Simulation summary

[PET-OMAD-S (machine-learned potential)] ZnSc2Se4 in I-42m: volume = 27.2 Å^3/atom